Formula & Method & Remark & Thermochemical threshold E$_{th}$(0 K) [eV] \\
\hline
gas-phase dissociative ionization e⁻ + Co(allyl)(CO) → Co(CO) + allyl⁺ + 2 e⁻ & B2GP-PLYP-D3(BJ)//ωB97X-D3(BJ) & not checked against measurements & 10.89 \\
the gas-phase dissociative electron attachment e⁻ + SF3Cl → SF2Cl⁻ + F & ωB97M-V//ωB97X-D3(BJ) & not checked against measurements & 0.30 \\
Br⁻ production by DEA to gas-phase CFBrI with CFI as the neutral fragment & CCSD(T)//ωB97X-D3(BJ) & not checked against measurements & -1.30 \\
dissociative electron ionisation of an isolated SiFClI$_2$ molecule giving neutral SiClI$_2$, F⁺ and 2 outgoing electrons & ωB97M-V//ωB97X-D3(BJ) & not checked against measurements & 23.76 \\
gas-phase dissociative ionization e⁻ + GeCl3(OSiMe3) → GeCl2(OSiMe3) + Cl⁺ + 2 e⁻ & B2GP-PLYP-D3(BJ)//ωB97X-D3(BJ) & not checked against measurements & 16.77 \\
the gas-phase dissociative ionization e⁻ + MoPhCl5 → MoCl5 + Ph⁺ + 2 e⁻ & PBE0-D3(BJ)//ωB97X-D3(BJ) & not checked against measurements & 8.99 \\
gas-phase dissociative electron attachment e⁻ + Hf(NEt2)3 → Hf(NEt2)2 + NEt2⁻ & r2SCAN-D4//ωB97X-D3(BJ) & not checked against measurements & 3.52 \\
the gas-phase dissociative ionization e⁻ + SiMe(OMe)2 → SiMe(OMe)⁺ + OCH3 + 2 e⁻ & r2SCAN-D4//ωB97X-D3(BJ) & not checked against measurements & 11.05 \\
Cl⁻ + Ba channel in DEA to gaseous BaCl & PBE0-D3(BJ)//ωB97X-D3(BJ) & not checked against measurements & 1.25 \\
gas-phase dissociative electron attachment e⁻ + thiophene → C4H3S⁻ (SMILES [c]1ccsc1) + H & CCSD(T)//ωB97X-D3(BJ) & not checked against measurements & 3.32 \\
Ru⁻ + PH$_3$ channel in DEA to Ru(PH$_3$) in the gas phase & B2GP-PLYP-D3(BJ)//ωB97X-D3(BJ) & not checked against measurements; a species has a lower, rearranged form; an atom's spin-orbit lowering may be too small & 0.38 \\
gas-phase dissociative ionization e⁻ + SnMeF → SnMe + F⁺ + 2 e⁻ & PBE0-D3(BJ)//ωB97X-D3(BJ) & not checked against measurements & 22.39 \\
dipolar dissociation (DD) channel e⁻ + WO(NH$_2$) → O⁻ + [W(NH$_2$)]⁺ + e⁻ (gas phase) & ωB97M-V//ωB97X-D3(BJ) & not checked against measurements & 12.69 \\
gas-phase dissociative ionization e⁻ + ZrCpBr3 → ZrCpBr2⁺ + Br + 2 e⁻ & r2SCAN-D4//ωB97X-D3(BJ) & not checked against measurements & 10.92 \\
the gas-phase dissociative ionization e⁻ + PdF3 → PdF2 + F⁺ + 2 e⁻ & CCSD(T)//ωB97X-D3(BJ) & not checked against measurements; a ground state's spin is unsure & 19.21 \\
gas-phase ion-pair formation e⁻ + Hf(OEt)2 → Hf(OEt)⁺ + OEt⁻ + e⁻ & ωB97M-V//ωB97X-D3(BJ) & not checked against measurements & 9.57 \\
gas-phase dissociative electron attachment e⁻ + Si(nPr)Cl2 → SiCl2 + nPr⁻ & ωB97M-V//ωB97X-D3(BJ) & not checked against measurements & 1.85 \\
the gas-phase dissociative electron attachment e⁻ + CoBr(CO)2 → CoBr(CO)⁻ + CO & B2GP-PLYP-D3(BJ)//ωB97X-D3(BJ) & not checked against measurements & -0.35 \\
the gas-phase dissociative ionization e⁻ + ScCl3 → ScCl2 + Cl⁺ + 2 e⁻ & B2GP-PLYP-D3(BJ)//ωB97X-D3(BJ) & not checked against measurements & 18.19 \\
gas-phase dissociative ionization e⁻ + BMe2(NEt2) → BMe(NEt2) + CH3⁺ + 2 e⁻ & r2SCAN-D4//ωB97X-D3(BJ) & not checked against measurements & 14.15 \\
gas-phase dissociative ionization e⁻ + Ta(SiMe3)Cl4 → Ta(SiMe3)Cl3 + Cl⁺ + 2 e⁻ & ωB97M-V//ωB97X-D3(BJ) & not checked against measurements & 16.84 \\
electron-attachment-induced fragmentation of vapor-phase TeO$_3$ into TeO$_2$⁻ and neutral O & PBE0-D3(BJ)//ωB97X-D3(BJ) & not checked against measurements & -0.56 \\
gas-phase dissociative electron attachment e⁻ + AsH2Me → AsH2 + CH3⁻ & B2GP-PLYP-D3(BJ)//ωB97X-D3(BJ) & not checked against measurements & 2.63 \\
the gas-phase ion-pair formation e⁻ + AlH2(OEt) → AlH2⁻ + OEt⁺ (rearranged) + e⁻ & r2SCAN-D4//ωB97X-D3(BJ) & not checked against measurements & 10.14 \\